{"formula": "hexagonal gallium(III) nitride", "case": "Ca(Ga)–Li(Ga) complex, charge -2, spin 1/2, about Cs symmetry, nucleus: N with 4 Ga at 1.93 to 1.97 Å, 2.91 Å from the atom with the most spin, mean of 2 alike", "xc": "r²SCAN on HSE06 geometries", "remark": "in a test radical the isotropic part was over 25% off the all-electron value", "isotropic ¹⁴N hfcc [MHz]": 3.80, "¹⁴N anisotropic hyperfine constant b (A∥ = a + 2b) [MHz]": 2.01}
{"formula": "c-boron nitride", "case": "Mg(B)–V(N) complex, charge -1, spin 1/2, about Cs symmetry, nucleus: N with 4 B at 1.54 to 1.59 Å, 4.12 Å from the atom with the most spin, mean of 2 alike", "xc": "r²SCAN on HSE06 geometries", "remark": "in a test radical the isotropic part was over 25% off the all-electron value", "isotropic ¹⁴N hfcc [MHz]": 9.08, "¹⁴N anisotropic hyperfine constant b (A∥ = a + 2b) [MHz]": 1.05}
{"formula": "2H-aluminum nitride", "case": "point defect Os(Al), charge -2, spin 3/2, about C3v symmetry, nucleus: N with 3 Al at 1.83 Å and 1 Os at 2.21 Å, 2.21 Å from the atom with the most spin, mean of 3 alike", "xc": "PBEsol on HSE06 geometries", "isotropic ¹⁴N hfcc [MHz]": 4.54, "¹⁴N anisotropic hyperfine constant b (A∥ = a + 2b) [MHz]": 0.80, "¹⁴N quadrupole coupling constant e²qQ/h [MHz]": 1.26, "spin-up minus spin-down electron count in the atom's Voronoi cell [electrons]": 0.134}